Computed values

Formula  Symmetry  System  Method  Remark  Calculated E_g [eV]  measured
Cd2Al2Se3Te2  P-3m1  on the lattice of Mg2Al2Se3Te2  r2SCAN+D3(BJ)  -  1.30  -
MgHg5Te6  P3m1, No. 156  uniaxially strained by +1% along [11-20]  M06-SX  -  0.38  -
Fr3Na2AgSbP  R3m  -  DFT-HSE06  -  1.03  -
BaSr3O3  Imm2, No. 44  +1% biaxial (001) strain at constant perpendicular cell length  BEEF-vdW  -  0.35  -
Ag3In2  Fddd, No. 70  -  DFT-PBEsol  -  0.00  -
α-quartz germanium dioxide  P3_121, No. 152  under uniaxial strain of -3% in the [0001] direction, other dimensions fixed  DFT-HSE06  -  5.56  unstrained GeO2 (hexagonal, quartz type, P3121): band gap = 6.6 eV
triiron boride  I-42m, No. 121  biaxially strained by -3% in the (001) plane  HISS  -  0.00  -
Mg2HgZnTe4  Cm, No. 8  -  DSH  -  2.06  -
MgYNO  Pca2_1, No. 29  lattice parameters set to MgLaNO values  DFT-PBEsol  -  2.11  -
Ag2ZnSiS4  Pc  +1.5% uniaxial strain along [001], other dimensions held  B3PW91  -  3.20  unstrained Ag2ZnSiS4 (Pc): optical gap = 3.28 eV
HfTaSiGe  P2_1/m, No. 11  -  DFT-PBEsol  -  0.00  -
Zr3RuZn2  I4/mmm, No. 139  I4/mmm configuration, 56% heteroatomic pairs  DFT-HSE06  -  0.00  -
Ga7N3As3Sb  Imm2, No. 44  uniaxially strained by -1% along [100]  DFT-r2SCAN  -  0.00  -
GaAl5As6  Pmm2  at 0.5 GPa  DFT-HSE06  -  2.08  -
Mg6Zn4Se2TeS7  Pm, No. 6  -  B3LYP  -  2.34  -
MnPt4Fe5  P4/m, No. 83  -  v2-sregTM  -  0.00  -
Co6N  P-31m  spins alternating (0001) planes  DFT-PBEsol  -  0.00  -
B11 TiAg  -  uniaxially strained by -0.8% along [110]  DFT-r2SCAN  -  0.00  -
Sc2FeGa4Sn2  I4/mmm, No. 139  biaxially strained by +1.5% in the (001) plane  r2SCAN+SOC  -  0.00  -
Li2HgGeS2Se2  Fmm2, No. 42  biaxially strained by -1% in the (001) plane  DFT-PBEsol  -  1.14  -
PbZnSSe  R-3m, No. 166  -  SCAN+rVV10  -  0.00  -
FeVSb2O8F2  P-1, No. 2  lattice parameters set to FeVP2O8F2 values  DFT-HSE06  -  1.02  -
2H-germanium carbide  -  -  HSE06@PBE  -  3.23  -
AsAuF6  Fm-3m, No. 225  -  DFT-PBEsol  doubtful: the gap is so narrow that the bands may be crossed or inverted  0.11  -